Formula, Case, Functional, Remark, Result
bare (0001)-oriented ruthenium surface, "surface Ru atom (bonded to 9 Ru, and to O of the adsorbate; 0.1 Å above the adsorbate-free surface's top heavy atom) beside intact adsorbed N2O, 0.99 nm⁻² coverage", r2SCAN ΔSCF on r2SCAN+rVV10 geometries, "at best metastable, as a reacted form is lower", "Ru 3d5/2 binding energy (referenced to the Fermi level, calibrated to one measured line) 279.83 eV; ΔBE(Ru 3d5/2) vs. the substrate peak -0.16 eV; initial-state Ru 3d5/2 chemical shift referenced to the substrate signal -0.06 eV; final-state (screening) contribution to the Ru 3d5/2 binding energy shift from the substrate line -0.10 eV"
clean RuAl(110) slab, "surface Ru atom (bonded to 6 Al and 4 Ru, and to W of the adsorbate; 0.4 Å below the adsorbate-free surface's top heavy atom) beside intact adsorbed WF6, 1.00 nm⁻² coverage", RPBE ΔSCF on r2SCAN+rVV10 geometries, "its lab check passed, but had no case like this; partly dissociated, with a bond stretched by over 18%; its calibration, in a metal, may not carry over; at best metastable, as a reacted form is lower", "Ru 3d5/2 binding energy (referenced to the Fermi level, calibrated to one measured line) 279.17 eV"